First-principles data

CaMgAg₆ [Pmm2] | r2SCAN meta-GGA | average QTAIM charge of Ca 1.37 e | average QTAIM charge of Mg 1.57 e | average QTAIM charge of Ag -0.49 e
C₁₀H₈Cl₂CuN₂ [P1̄] | r²SCAN+rVV10 | average QTAIM charge of N -1.30 e | average QTAIM charge of H 0.11 e | average QTAIM charge of Cu 1.06 e | average QTAIM charge of C 0.20 e | average QTAIM charge of Cl -0.65 e